Calculated properties

Compound; Space group; Case; Theory; Remark; Result; measured
La12Y3In; P4/mmm; -; HISS; -; density of states within about 0.4 eV of the Fermi level 1.144 states/eV per atom; -
monoclinic Nb₃W₂; C2/m, #12; -; GGA-PBEsol; -; density of states within about 0.4 eV of the Fermi level 0.807 states/eV per atom; -
triclinic HgHI; P1, #1; two-dimensional crystal, 1L; r2SCAN+D3(BJ); doubtful; hole mass (harmonic mean over directions) 3.275 m_e; -
monoclinic Sr₃Au₉Ag₂; C2/m, #12; V_Sr⁰ center (16-fold site), 28-atom supercell; GGA-PBEsol; -; density of states within about 0.4 eV of the Fermi level 0.310 states/eV per atom; -
rhombohedral PtNi₂Si₃; R3m, #160; (112̄0)-oriented surface, thickness t = 7.4 Å; GGA-PBEsol; doubtful: the cells may differ in a second way, such as a distortion that only some of them made, so their differences needn't come from the stated change; work function 4.88 eV; -
Pd9AgZn2; P4/mmm; neutral Pd vacancy (site 2 of 4), 48-atom cell; r²SCAN; -; density of states within about 0.4 eV of the Fermi level 0.798 states/eV per atom; -
rhombohedral B₅PAs₃Sb; R3m, #160; (112̄0)-oriented surface, thickness t = 5.1 Å; MS-PBEl; doubtful: it includes the strain energy of another functional's geometry; surface energy 1.35 J/m²; -
cubic SrMg₄La; F4̄3m, #216; Mn_Mg center, site fraction 1/16; r²SCAN; -; "lattice constant a 8.904 Å; mean distance from the doped site to its 6 nearest neighbours 3.094 Å; change in volume per atom -1.166 %"; -
Mg₃RhCu₂; -; thin film exposing the (110) face, ~9 Å thick, outermost Mg replaced by Ag; WC; doubtful; density of states within about 0.2 eV of the Fermi level 0.414 states/eV per atom; -
tetragonal ScPdNi₂; P4/mmm, #123; V_Pd⁰ center, 32-atom supercell; GGA-PBEsol; -; "density of states within about 0.4 eV of the Fermi level 0.985 states/eV per atom; spin polarisation near the Fermi level -14.82 %; largest spin moment on one atom 0.176 μB"; -
monoclinic ZrMoSe₄; Cm, #8; two-dimensional crystal, 1L; optPBE-vdW; -; electron affinity 5.70 eV; -
La₆AgIn₅; -; thin film exposing the (010) face, approximately 8 Å thick, {110} in cubic notation, with tin replacing the outermost indium; WC; -; work function 3.06 eV; -
InSn; P-6m2; Pb substituting for In, 1 in 18; HISS; doubtful; density of states within about 0.4 eV of the Fermi level 0.417 states/eV per atom; -
cubic RhNiZn₂; Fm3̄m, #225; (110)-oriented surface, thickness t = 8.2 Å; PET-OMat-S (machine-learned potential); -; surface energy 1.50 J/m²; -
tetragonal Nb₂Pt; P4/nmm, #129; -; HSE; -; computed band gap 0.00 eV; Nb2Pt (P42/mnm): band gap 0 eV (a metal, no gap)
orthorhombic molybdenum boron carbide; Cmcm, #63; (100)-oriented surface, thickness t = 7.7 Å; BEEF-vdW; -; work function 4.60 eV; -
orthorhombic Pt₆Ir₄AlCo; Amm2, #38; -; MACE-MPA-0 (machine-learned potential); not the ground state; volume 14.7 Å³ per atom; -
trigonal AgMnSe₂; P3̄m1, #164; -; r2SCAN+rVV10; -; "density of states within about 0.4 eV of the Fermi level 0.368 states/eV per atom; spin polarisation near the Fermi level 92.12 %; largest spin moment on one atom 4.148 μB"; -
monoclinic LiMgCl₂Br; P2₁/m, #11; (010)-oriented surface, thickness t = 5.6 Å; r²SCAN; -; electron affinity 2.12 eV; -
cubic HfZrRuCo; F4̄3m, #216; (110)-oriented surface, thickness t = 9.0 Å; PBEsol+DMFT; -; "largest lasting moment of a d shell in the paramagnet 0.425 μB; largest instantaneous moment of a d shell 1.514 μB; mass enhancement of the quasiparticles 1.370"; -
rhombohedral Y₂Rh₃Ge; R3̄m, #166; Ca_Y center, site fraction 1/8; r²SCAN; -; "lattice constant a 5.572 Å; lattice constant c 11.81 Å; mean distance from the doped site to its 16 nearest neighbours 3.168 Å; change in volume per atom -0.042 %"; -
trigonal Ti₂SnPtS₈; P3m1, #156; V_Ti⁰ center (site 1 of 2), 36-atom supercell; r2SCAN+rVV10; -; "mean outward shift of the defect site's first shell of neighbours -0.063 Å; largest shift of a host atom 0.246 Å"; -
monoclinic LaAl₃O₆; C2/c, #15; (001)-oriented surface, thickness t = 5.4 Å; HISS; -; computed smallest direct gap 5.800 eV; -
monoclinic Pd₃AgHg₃; C2/m, #12; -; r²SCAN; -; computed band gap 0.00 eV; -